Crystal & Space group & Case & Functional & Result \\
\hline
ordered W₀.₂Mo₀.₈ & Fmmm & (010)-oriented surface, 6.7 Å thick layer & EAM (force field) & specific surface energy 2.24 J/m2 \\
ordered In₀.₂₅Ga₀.₇₅Sb & P4̄3m & - & SevenNet-l3i5 (machine-learned potential) & longitudinal wave velocity of the polycrystalline aggregate 3.087 km/s; polycrystalline shear wave velocity 1.746 km/s; Debye temperature (elastic) 183.4 K \\